formula & system & method & remark & infrared intensity (per cell, field normal to the surface) [km/mol] \\
\hline
amorphous SiO2 surface with 4.1 OH groups per nm² & band of the C-C stretch of CH bonded to two C and Hf (the lower in wavenumber of 2 such; one mode per cell) at the reacting site after the step O-H* + O-Hf(C5H5)(NMe2)2* → (O)2Hf(C5H5)(NMe2)* + HNMe2 (earlier: HfCp(NMe2)3 binds at O-H and loses NMe2 as HNMe2), 1.5 nm² supercell & rev-vdW-DF2 & not checked against measurements; one small patch, and a learned potential made the glass; the product may have lower forms & 2.1 \\